- α-cristobalite SiO2(101) surface with 4.9 single silanol groups/nm², reaction O-H* + AlH3(NEtMe2) → O-AlH2(NEtMe2)* + H2 (first ligand exchange), cell area 1.63 nm²: transition-state theory on HSE06-D3(BJ)//r²SCAN+rVV10 with a CCSD(T) cluster correction (remark: r2SCAN+rVV10 missed its lab check on barriers) log10 of the rate constant of crossing the barrier in s⁻¹ (from the adsorbed state, 100 °C) 4.7, log10 of the rate constant of crossing the barrier in s⁻¹ (from the adsorbed state, 200 °C) 6.3, log10 of the rate constant of crossing the barrier in s⁻¹ (from the adsorbed state, 300 °C) 7.3, log10 of the rate constant of crossing the barrier in s⁻¹ (from the adsorbed state, 400 °C) 8.0
- clean platinum (111) surface, reaction C5H5* + H* → CpH (ligand's removal by adsorbed hydrogen; following CpH → C5H5* + H*), 1.07 nm² supercell: transition-state theory on r²SCAN+rVV10 (remark: not checked against measurements; its electronic state is in doubt; the products lie above the transition state) log10 of the rate constant of crossing the barrier in s⁻¹ (100 °C) 0.7, log10 of the rate constant of crossing the barrier in s⁻¹ (200 °C) 3.3, log10 of the rate constant of crossing the barrier in s⁻¹ (300 °C) 5.0, log10 of the rate constant of crossing the barrier in s⁻¹ (400 °C) 6.2
- otherwise clean Ge(001)-2×1 under −3.0% in-plane strain, reaction PH2* → PH* + H* (decomposition of an adsorbed fragment; the group's H moves to a surface Ge atom that is two bonds from its site, and its P atom bonds to a surface Ge atom that is two bonds from its site) at the two atoms of one dimer (Ge-PH2 and Ge-H), 2.41 nm² supercell: transition-state theory on HSE06-D3(BJ)//r²SCAN+rVV10 (remark: r2SCAN+rVV10 missed its lab check on barriers; its electronic state is in doubt; may be too high, as neighbouring dimers tilt alike at a saddle) log10 of the rate constant of crossing the barrier in s⁻¹ (300 °C) -0.2, log10 of the rate constant of crossing the barrier in s⁻¹ (400 °C) 1.8, log10 of the rate constant of crossing the barrier in s⁻¹ (500 °C) 3.3
- bare Cu(111), reaction NMe2* + H* → HNMe2 (ligand's removal by adsorbed hydrogen; following HNMe2 → NMe2* + H*), 0.88 nm² cell: transition-state theory on rev-vdW-DF2//r²SCAN+rVV10 (remark: not checked against measurements) log10 of the rate constant of crossing the barrier in s⁻¹ (from the start of the path, 100 °C) 2.8, log10 of the rate constant of crossing the barrier in s⁻¹ (from the start of the path, 200 °C) 5.2, log10 of the rate constant of crossing the barrier in s⁻¹ (from the start of the path, 300 °C) 6.8, log10 of the rate constant of crossing the barrier in s⁻¹ (from the start of the path, 400 °C) 7.9
- (110)-oriented Si with an otherwise H-saturated surface, reaction PH2* + H* → PH* + H2(g) (elimination from an adsorbed fragment; the group's H leaves with the other site's H) at two bonded surface atoms (Ge-PH2 and Ge-H), cell area 1.25 nm²: transition-state theory on HSE06-D3(BJ)//r²SCAN+rVV10 (remark: not checked against measurements) log10 of the rate constant of crossing the barrier in s⁻¹ (400 °C) -1.7, log10 of the rate constant of crossing the barrier in s⁻¹ (600 °C) 2.0, log10 of the rate constant of crossing the barrier in s⁻¹ (800 °C) 4.3, log10 of the rate constant of crossing the barrier in s⁻¹ (1000 °C) 5.9
- monoclinic ZrO2(001) surface bearing 7.5 bridging OH groups per nm², etch step *Zr + *OH + HF(g) + H2O(g) → *Zr-F + H2O(g) + H2O(g) (HF turning OH into H2O, with H2O as the proton's relay), cell area 1.07 nm²: transition-state theory on r²SCAN+rVV10 (remark: not checked against measurements; the barrier may be largely the molecule's release from another site; the products lie above the transition state) log10 of the rate constant of crossing the barrier in s⁻¹ (from the adsorbed state, 25 °C) 4.8, log10 of the rate constant of crossing the barrier in s⁻¹ (from the adsorbed state, 250 °C) 8.4, log10 of the rate constant of crossing the barrier in s⁻¹ (from the adsorbed state, 600 °C) 10.3
- β-phase Si3N4(0001) with mixed surface termination, 6.0 OH plus 6.0 NH per nm², etch step (*N)2(*NH)SiF + HF(g) + NH3(g) → (*N)2SiF2···*NH2 + NH3(g) (HF adding across the Si-N back bond (to *NH), with NH3 as the proton's relay), 1.50 nm² supercell: transition-state theory on rev-vdW-DF2//r²SCAN+rVV10 (remark: r2SCAN+rVV10 missed its lab check on barriers; a lower path may exist; the surface is metastable, as it has a lower form) log10 of the rate constant of crossing the barrier in s⁻¹ (from the adsorbed state, 25 °C) -15.0, log10 of the rate constant of crossing the barrier in s⁻¹ (from the adsorbed state, 250 °C) -3.2, log10 of the rate constant of crossing the barrier in s⁻¹ (from the adsorbed state, 600 °C) 3.1
- hydroxylated α-Al2O3 (0001) with a bridging OH density of 15.3 nm⁻², reaction O-H* + InCp → O-In* + CpH (first ligand exchange), cell area 1.37 nm²: transition-state theory on rev-vdW-DF2//r²SCAN+rVV10 (remark: r2SCAN+rVV10 missed its lab check on barriers) log10 of the rate constant of crossing the barrier in s⁻¹ (from the adsorbed state, 300 °C) 3.4, log10 of the rate constant of crossing the barrier in s⁻¹ (from the adsorbed state, 400 °C) 4.8